Simulation summary

crystal & case & theory & remark & Fermi-contact hyperfine coupling a for silicon-29 [MHz] & A_dip(²⁹Si) (A∥ = A_iso + 2A_dip) [MHz] \\
\hline
3C-silicon carbide & carbon divacancy (V_C–V_C), 3C polytype, charge +1, spin 1/2, about Cs symmetry, nucleus: Si with 2 C at 2.02 Å and 3 Si at 2.38 to 2.63 Å, 2.63 Å from the atom with the most spin & DD-PBE0 on HSE06 geometries & the isotropic part lacks core polarization & 82.5 & -8.26 \\
Si (silicon) & Ru at an interstitial site, charge 0, spin 1, about Td symmetry, nucleus: Si with 4 Si at 2.35 to 2.36 Å, 5.93 Å from the atom with the most spin, mean of 12 alike & HSE06 & the isotropic part lacks core polarization & -2.09 & -0.29 \\